We ran r2SCAN (our DFT code, on a learned potential's structure, grain ang: 14, mesh ang: 32, relaxed ang: 10) on a Σ5(210) grain boundary in Mo with O in hole 1 and S in hole 2 and its roomy atom taken out, in a 2-fold cell and found that its per-defect segregation energy is -2.03 eV. We ran r2SCAN (our DFT code, on a learned potential's structure, grain ang: 15, mesh ang: 48, relaxed ang: 10) on the ruthenium (10-12) grain boundary co-doped with carbon (interstitial site 3) and sulfur (tight substitutional site) and found that its per-defect segregation energy is -0.91 eV. When the Cu Σ9(114) grain boundary with a vacancy at the loose site is calculated with r2SCAN (our DFT code, on a learned potential's structure, mesh ang: 28, transmission mesh ang: 130), the GB resistance-area product (RA) is 0.285 fΩ m². We ran r2SCAN on a (20-23) grain boundary in Ru with S in hole 2 and found that its excess volume ΔV/A is 0.550 Å and its GB resistance-area product (RA) is 0.81 fΩ m². We ran r2SCAN on the P-doped a-Ti0.50(Si,Ge)0.50/Si0.5Ge0.5 interface (sample 4, dopant on Si site 1 in layer 1, coordination 2 Ti + 1 Ge + 3 Si) and found that its added volume ΔV from the dopant is 0.973 Å³, its remaining energy difference once the dopant is removed is 0.00082 eV and its unrecovered volume change after removing the dopant (magnitude) is 0.12 Å³. When W Σ3(112) GB (3× cell, F_i at site 1, Si_i at site 3, S_W at the compressed site) is calculated with PET-MAD (a learned potential), the per-defect segregation energy is -0.49 eV and the excess volume ΔV/A is 1.04 Å. We ran r2SCAN (our DFT code, on a learned potential's structure, mesh ang: 28, transmission mesh ang: 130) on the B-doped W Σ13(510) GB (interstitial site 1) and found that its GB resistance-area product (RA) is 1.051 fΩ m². When oxygen on Co(0001), after 10 L of O2 at 300 K is calculated with r2SCAN (VASP), the differential adsorption energy ΔE_diff of the last O adatoms is -2.75 eV and the average E_ads of O is -2.77 eV. We ran HSE06 on the silicon atom jump along Si(0)-Si(III)-O at the interface between Si(001) and SiO2 (model A, entry 1, with Si-Si distance 2.39 Å and Si-O-Si angle 118°) under an applied strain of +3.2% and found that its ΔE_f referenced to the same atom in the Si crystal is 2.82 eV, its ΔE of the hop is 1.65 eV and its activation barrier E_a for the diffusion jump is 1.80 eV. We ran a tunnelling model on r2SCAN (VASP, relaxed) on B-doped a-Ti0.50Si0.50/Si contact sample 11 (dopant on Si site 1, layer 2, coordination: 1 Ti + 4 Si) and found that its log10 of the specific contact resistivity in Ω·cm² is -8.90. When the Sb-doped a-Ti0.62(Si,Ge)0.38/Si0.5Ge0.5 interface (sample 2, dopant on Si site 3 in layer 2, coordination 1 Ti + 2 Ge + 2 Si) is calculated with r2SCAN, the added volume ΔV from the dopant is 6.12 Å³, the remaining energy difference once the dopant is removed is -0.023 eV and the unrecovered volume change after removing the dopant (magnitude) is 3.6 Å³. We ran ωB97M-V (PySCF) on BF insertion into H3CH2Si-OH and found that its energy of the insertion transition state relative to the free reactants is 24.48 kJ/mol.